DFT results

orthorhombic GaIn₂Sb₃ [Imm2], (010)-oriented surface, 20.3 Å thin film; DFT-LDA; ionization potential: 4.62 eV
monoclinic ZnP₂O₆ [C2/c], (001)-oriented surface, 9.5 Å thin film; RPBE; ionization potential: 7.06 eV
B2 KCl [Pm-3m], (110) surface, 16.3 Å film; GGA-PBEsol; ionization potential: 5.58 eV [experiment: KCl (Fm-3m): ionisation energy 8.72 eV (photoelectric threshold)]
tetragonal ordered Mg₀.₇₅Zn₀.₂₅O [I4/mmm], (100)-oriented surface, 10.7 Å thin film; DFT-LDA; ionization potential: 5.00 eV
orthorhombic GeSc₂Se₂Te₂ [Imm2], (100)-oriented surface, 5.6 Å thin film; DFT-LDA; ionization potential: 4.85 eV
monoclinic Bi₂Sb₂S₃Te₃ [C2/m], atomically thin sheet, 1L nanosheet; HSE06@PBE; ionization potential: 5.67 eV
InGaSe2 [P-3m1], sheet, 2 layers; DFT-LDA; ionization potential: 5.70 eV
Sb2Se2Te, neutral Se vacancy (3-fold site) in a sheet, under +1.5% of biaxial strain in its plane, 35-atom cell; HSE03 (remark: doubtful); ionization potential: 4.48 eV
monoclinic Al₆P₃Sb₂As [C2], (100)-oriented surface, 12.3 Å thin film; GGA-PBE; ionization potential: 5.22 eV
orthorhombic InI [Cmcm], (010)-oriented surface, 6.2 Å thin film; HSE06@PBE; ionization potential: 5.19 eV
Ga₆Te₅Se, atomically thin sheet; r²SCAN (remark: doubtful); ionization potential: 5.57 eV
monoclinic BiSbS₃ [P2₁/m], atomically thin sheet, 1L nanosheet; PBE+D3(BJ); ionization potential: 5.94 eV